First-principles data

Calculations on Sn(NMe2)4 adsorbed on α-cristobalite SiO2(101) with 4.9 F per nm² (undissociated, 0.61 molecules/nm²) with r2SCAN+rVV10 (remark: not checked against measurements) yield an E_slab+ads − E_slab − E_ads,free of -0.88 eV.

Calculations on gaseous InCl2(hfac) (name: dichloro(hexafluoroacetylacetonato)indium) with ωB97M-V without VV10//ωB97X-D3(BJ) yield a μ_tot of 2.05 D.

Calculations on the reaction Hf-O + CH3OH → Hf-OCH3 + H-O of one molecule with one Hf-O bond in HfSiO₄ (amorphous) (single representative site, originally r(Hf–O) = 2.02 Å, 6 O on the target Hf, 3 Hf on the leaving O, angles to the bond 113°/147°, molecule alongside prior to reaction) with r2SCAN+rVV10 (remark: a learned potential made the glass; other bonds change too) yield an attacked-Hf Bader charge of 2.65 e, a Bader charge on the leaving O atom of -1.32 e, an AIM charge on the oxygen atom from the reactant molecule of -1.23 e and a partial charge (Bader) on the transferred H of 0.66 e.

With r2SCAN+rVV10, we obtain for a C atom (bonded to 3 H and Pt; one of 2 alike) of intact adsorbed Pt(MeCp)Me3 on bare W(110) (coverage 0.88 per nm²) (remark: partly dissociated, with a bond stretched by over 18%; at best metastable, as a reacted form is lower) a C-H bond distance of 1.09 Å, a C-Pt bond distance of 2.13 Å and a height h above the top non-H atom of the adsorbate-free slab of 3.8 Å.

With transition-state theory on rev-vdW-DF2//r2SCAN+rVV10, we obtain for the reaction O-H* + O-ZnMe* → (O)2Zn* + CH4 (later ligand exchange; following O-H* + ZnMe2 → O-ZnMe* + CH4; the grafted Zn is bonded to one O and one OH of the surface) on hydroxylated wurtzite ZnO(0001) bearing 5.6 bridging OH groups per nm² (A_cell = 1.08 nm²) (remark: r2SCAN+rVV10 missed its lab check on barriers; may be largely strain; the polar slab has an unscreened field) a log10 of the first-order rate constant for barrier crossing in 1/s at 100 °C of -6.6, a log10 of the first-order rate constant for barrier crossing in 1/s at 200 °C of -2.7, a log10 of the first-order rate constant for barrier crossing in 1/s at 300 °C of -0.2 and a log10 of the first-order rate constant for barrier crossing in 1/s at 400 °C of 1.6.

With PBEsol ΔSCF on r2SCAN+rVV10 geometries, we obtain for a surface Ti atom (bonded to 5 O, and to O of the adsorbate; 0.8 Å below the adsorbate-free surface's top heavy atom) beside intact adsorbed CoCp(CO)2 on clean anatase TiO₂(101) (areal coverage of 0.86 per square nanometer) (remark: its lab check passed, but had no case like this; less sure, as electrons probably drifted into a level that the hole pulls down; less sure for a transition metal in a compound) a Ti 2p3/2 binding energy shift relative to the substrate peak of -0.03 eV.

Calculations on a one-layer CuScP₂Se₆ sheet adopting the CuInP₂S₆ structure (uniform polarization switching, lattice not relaxed along the path) with DFT (r2SCAN) (remark: not checked against measurements) yield a polarization switching barrier of 72.58 meV per 10-atom cell.

Calculations on HfO₂ in the antipolar Pbca structure, dual-substituted on the cation sublattice with 6.25% Sr and 6.25% Mo (cell and ions relaxed to zero stress, single Hf₂₈Sr₂Mo₂O₆₄ SQS cell) with r2SCAN+rVV10 yield a mean Bader charge on Sr atoms of 1.59 e, a mean Bader charge on Hf atoms of 2.73 e, a mean Bader charge on Mo atoms of 2.85 e and a mean Bader charge on O atoms of -1.33 e.

Calculations on an In atom (bonded to 4 O and 1 H; to 6 O without the defect; 1.86 Å from the defect) at an O vacancy holding one H (charge -1; as H on metal; the missing O was bonded to 3 In and 1 Zn; nearest metals Zn at 1.7 Å, In at 1.9 Å, In at 2.0 Å, In at 2.4 Å and Ga at 3.7 Å) in In-Ga-Zn oxide (amorphous, 2:1:1 metal atomic ratio) with DFT (r2SCAN) (remark: such values missed their lab check, which had only other elements; a learned potential made the glass; it may ionize in a larger cell; metals trap two of the electrons, and in HSE06 such forms are almost never as stable as charge +1) yield a C_Q (e²qQ/h) of ¹¹⁵In of 165 MHz and an asymmetry parameter η of the electric field gradient tensor of 0.36.

With r2SCAN+rVV10, we obtain for the reaction B-O + HBr → B-Br + H-O of one molecule with one B-O bond in B- and P-doped silica glass with B:P:Si = 3:2:14 (simulated as Si₂₈B₆P₄O₇₅) (at a representative 1.35 Å B–O bond, attacked B coordinated by 3 O, leaving O by 1 B and 1 Si, B–O–Si angle 142°) (remark: the glass is a bond-switching model; the highest of 2 saddles) a ΔZPE‡ relative to the separated gas molecule and glass host of 0.07 eV.

Calculations on Au at the Ga position in wurtzite gallium nitride (No. 186) (charge -1, spin 1/2, about C3v symmetry, nucleus: Ga with 4 N at 1.95 to 1.96 Å, 5.19 Å from the atom with the most spin) with PBEsol on HSE06 geometries (remark: the isotropic part lacks core polarization) yield an isotropic hyperfine parameter a(⁶⁹Ga) of -5.69 MHz and an axial hyperfine coupling constant b of ⁶⁹Ga (with A∥ = a + 2b) of 0.34 MHz.

With RPBE//rev-vdW-DF2, we obtain for the reaction Rh(MeCp)(chd)* → Rh(cyclo[CH2CHCHCHCHCH])(MeCp)* + H* on Rh(111) precovered with 7.6 O per nm² (1.57 nm² cell, chd: 1,3-cyclohexadiene) (remark: the layer has a lower arrangement that the search missed; the layer rearranges into a higher form than its reference, and a lower one may exist; the search may have missed a lower arrangement of the layer; any barrier to entering the layer is left out) an energy of the activated complex relative to the reactant in the gas phase of 0.97 eV.

Calculations on an O vacancy (3.7 Å into the amorphous Al2O3 from the electrode's outer plane; nearest its centre are Al at 1.7 Å, Al at 1.8 Å and Al at 1.9 Å) in a stack of amorphous Al₂O₃ film with Mo(110) top and bottom electrodes and 6.2 × 10¹⁴ cm⁻² of extra oxygen with PBEsol on r2SCAN geometries (remark: atoms' shifts narrowly missed their lab check; one small model of the interface; the stack has a lower, rebuilt form) yield a defect-induced O 1s core-level binding-energy shift without final-state effects, for an individual atom 2.7 Å from the defect centre of 0.07 eV, a mean initial-state O 1s core-level shift (CLS) in binding energy due to the defect for 3 atoms at 2.8 Å from its centre of 0.01 eV, an initial-state O 1s core-electron binding energy shift (ΔCEBE) induced by the defect on one atom lying 2.9 Å from its centre, the lower in value of 2 classes at that radius of -0.10 eV, an initial-state O 1s core-level shift (CLS) in binding energy due to the defect for a single atom at 2.9 Å from its centre (higher in value of 2 inequivalent sites there) of 0.04 eV, a defect-induced O 1s core-level binding-energy shift without final-state effects, for an individual atom 3.1 Å from the defect centre of 0.06 eV and a defect-induced O 1s core-level binding-energy shift without final-state effects, for an individual atom 3.2 Å from the defect centre of 0.01 eV.

With rev-vdW-DF2, we obtain for SiFI₂* → SiFI* + I* on Si-terminated HfSi(210) (b < c < a) (remark: this method missed its lab check) an E_a from the adsorbed reactant of 0.08 eV.

With DFT (r2SCAN), we obtain for vacancy-mediated migration of Ge in orthorhombic molybdenum mononitride (No. 62) (replacing molybdenum, paired with a molybdenum vacancy, with b < c < a) (remark: this method missed its lab check; the perfect host can distort, which makes this less sure; a structure wasn't relaxed in its final electronic state) an extrinsic diffusion activation energy (fixed vacancy concentration) of 1.68 eV.

With RPBE//rev-vdW-DF2, we obtain for the cleavage of SiCl₄* into SiCl₃* and Cl* on the (111) face of Ni/Si-terminated NiSi predosed with 1.9 acac per square nanometre (1.54 nm² cell, acac: acetylacetonate) (remark: the barrier may be too low, as DFT didn't follow the whole path; the reactant is unbound in this method, so this means little) an E_a from the adsorbed reactant of 0.85 eV.

Calculations on an F atom (in ClF, which has no bond to the surface; bonded to Cl) of reacted ClF3 (split into ClF (with no bond to the surface), CH3F (with CH3 from the slab, with no bond to the surface) and F (on Si)) on Si(111) surface with each topmost Si atom capped by one CH₃ (areal coverage of 0.87 per square nanometer) with HSE06 ΔSCF on r2SCAN+rVV10 geometries (remark: not checked against measurements; other products may be lower; less sure, as electrons probably drifted into a level that the hole pulls down; a charge-transfer final state, so the main line may lie higher) yield a F 1s binding energy shift with respect to the mean F bonded to Cl in the free ClF₃ molecule (3 atoms) of -3.88 eV.

Calculations on Rh migration by the vacancy mechanism in Ti5Si3 (P63/mcm) (on Ti's site, paired with a vacancy of Ti) with PBEsol on r2SCAN geometries (remark: not checked against measurements; activation energies built on it missed their lab check) yield an energy barrier for migration parallel to [001] of 2.93 eV, an E_m (3D), upper bound of 3.50 eV and an E_saddle,max (solute hops) − E_min (solute–vacancy pair) of 2.93 eV.

Calculations on the transition state of the gas-phase reaction Ru(C2H5)Cp(CO)2 + Si(OH)3(Si(OH)3) → Ru(Si(OH)3)Cp(CO)2 + Si(OH)3(CH2CH3) (singlet path; second reactant: a molecular model of an oxygen vacancy, which is an Si-Si bond; surface modeled: silica) with ωB97X-D3(BJ) yield an imaginary frequency magnitude of 144 1/cm and a Hirshfeld charge of the first reactant fragment of 0.54 e.

With PBEsol on r2SCAN geometries, we obtain for vacancy-mediated migration of Ti in hexagonal molybdenum monocarbide (No. 187) (Mo-site species + V_Mo pair, chemical-potential range cut off by elemental precipitation or spontaneous vacancies, stability against other compounds not imposed) (remark: the same calculation in r2SCAN missed its lab check; diffusion in real samples may be far faster) an activation energy of diffusion with equilibrium vacancies, Mo-rich of 9.14 eV and an activation energy of diffusion with equilibrium vacancies, C-rich of 8.69 eV.

With hybrid DFT (HSE06), we obtain for an O vacancy with added 2 F near the interface of SiO2 on Si(001) (model 2) (1.4 Å into the a-SiO₂ from interface 1) (remark: one site in one model; not checked against measurements) a binding energy (positive if bound) relative to 2 separate atoms of interstitial F 5.4 Å into the amorphous SiO2 (Fermi level at the VBM of Si) of 5.03 eV, a binding energy (positive if bound) relative to 2 separate atoms of interstitial F 5.4 Å into the amorphous SiO2 (Fermi level at mid-gap of Si) of 3.91 eV and a binding energy (positive if bound) relative to 2 separate atoms of interstitial F 5.4 Å into the amorphous SiO2 (Fermi level at the CBM of Si) of 2.78 eV.

With r2SCAN on r2SCAN+rVV10 geometries, we obtain for an F atom (bonded to 2 In of the surface) of reacted HF (split into F (on In) and H (on O)) on bare bixbyite In2O3(111) (coverage 0.56 per nm²) (remark: other products may be lower) a ground-state Bader charge of F of -0.79 e, a Bader atomic charge q(F) in the core-hole final state, hole charge counted of -0.03 e and a screening electrons gained by the adsorbate with the core hole (Bader count, which overstates charge transfer) of 0.24.

Calculations on atomic I on Cl-precovered Ru(0001) (6.9 Cl/nm²) (slab cell with a surface area of 1.02 nm²) with rev-vdW-DF2 yield a minimum adsorbate–surface I–Ru distance of 2.67 Å.

With DFT (PBEsol), we obtain for a perovskite cell of 8 SrTiO₃ units with co-substitution of 1 Sr by Nd and 1 Ti by Al (single quasirandom supercell with P1 symmetry at zero stress, pseudocubic axes a, b, c from shortest to longest) (remark: the same calculation in r2SCAN+rVV10 missed its lab check; the cell is polar, so this may be a frozen ferroelectric's response; omits the quantum motion that keeps real SrTiO3 non-polar) a soft phonon frequency for polarization along a of 68 1/cm, a b-axis soft-mode frequency of 62 1/cm, a soft TO mode frequency for E ∥ c of 62 1/cm, a soft-mode fraction of the ionic dielectric constant along a of 0.73, a fractional soft-mode contribution to ε_ion along b of 0.10 and a Δε_soft/ε_ion along c of 0.14.

Calculations on the N-Al pair (N_O–Al_Zr) in ordered Hf₀.₅Zr₀.₅O₂ (No. 7) (polar orthorhombic phase, Hf and Zr in alternate (001) planes, charge +1, spin 1/2, on the O site with 1 Hf and 2 Zr at a mean 2.11 Å, about C1 symmetry, nucleus: Hf with 6 O at 2.03 to 2.20 Å and 1 N at 2.34 Å, 2.34 Å from the atom with the most spin) with r2SCAN on HSE06 geometries (remark: the isotropic part lacks core polarization) yield an A_iso(¹⁷⁷Hf) of -17.8 MHz and a ¹⁷⁷Hf anisotropic hyperfine parameter b (A∥ = a + 2b) of -0.70 MHz.

With r2SCAN with semicore states, we obtain for an In atom (bonded to 5 O at 2.05 to 2.35 Å) in In-Ga-Zn oxide (amorphous, 5:1:6 metal atomic ratio) (defect-free, melt-quenched sample 5) (remark: such values missed their lab check, which had only other elements; a learned potential made the glass) a C_Q (e²qQ/h) of ¹¹⁵In of -237 MHz.

Calculations on C on O's site next to La on Al's site in alpha-Al2O3 (R-3c) (charge +1, spin 1/2, about C1 symmetry, nucleus: Al with 6 O at 1.83 to 2.03 Å, 2.53 Å from the atom with the most spin) with r2SCAN on HSE06 geometries (remark: this charge is never the stable one) yield a Voronoi spin population of the atom of 0.005 electrons.

Calculations on an In atom (in C2H6In; bonded to 2 C, and to 2 O of the surface) of the adsorbed product of the step O-H* + InMe3 → O-InMe2* + CH4 on hydroxylated monoclinic (1̄11) ZrO₂ with surface densities of 2.3 × 10¹⁴ cm⁻² terminal OH, 2.3 × 10¹⁴ cm⁻² bridging OH and 2.3 × 10¹⁴ cm⁻² H₂O (areal coverage of 0.75 per square nanometer) with r2SCAN on r2SCAN+rVV10 geometries (remark: the product may have lower forms) yield a ground-state Bader charge of In of 1.44 e, a Bader atomic charge q(In) in the core-hole final state, hole charge counted of 1.84 e and a screening electrons gained by the adsorbate with the core hole (Bader count, which overstates charge transfer) of 0.22.

Calculations on an O vacancy near the amorphous SiO₂/β-Ga₂O₃(2̄01) interface (1.7 Å into β-Ga₂O₃ from interface 1, site bonded to 3 Ga) with DFT (r2SCAN) (remark: one site in one model; a metastable level in HSE06; a nearby site is lower; a lower state of another sort isn't counted; not converged with the cell's size; the same calculation in HSE06 missed its lab check) yield a (+2/+1) trap energy level above the β-Ga₂O₃ valence band (E_T − E_V) of 2.22 eV.

With RPBE on r2SCAN geometries, we obtain for the recoil ejection of Br from the surface of initially bare Ge(100), with buckled dimers (p(2×2)), then modified (added HBr: 0.8 per nm²) (kick along the outward normal to the Br atom, which has 1 Br-Ge bond to the surface and is outermost, 1.28 nm² cell at 0 K) (remark: the same calculation in r2SCAN missed its lab check on differences between elements' cohesive energies) a neutral Br removal energy at frozen geometry of 2.99 eV.

Calculations on the saddle point for S migration into the Si-terminated (111) surface of CoSi₂ (between the most stable adsorbed and absorbed (≤ 2.58 Å deep) states of S, at 2.0 atoms/nm²) with rev-vdW-DF2 (remark: the saddle leads to a state with a displaced host atom) yield a vibrational wavenumber of S in the frozen host (lower of two modes normal to the path) of 342 1/cm and a S vibrational frequency (higher of two transverse modes, frozen lattice) of 358 1/cm.

With DFT (r2SCAN), we obtain for Na-substituted CdTe (F-43m, 3.12% Na occupancy on the Cd site, 4.5×10²⁰ cm⁻³) (periodic dopant array, charge state q = 0, cell fixed to the undoped r2SCAN+rVV10 lattice, no SOC) (remark: the same calculation in HSE06 missed its lab check) a calculated doping-induced change in the separation of the host-like conduction and valence band edges of 0.052 eV.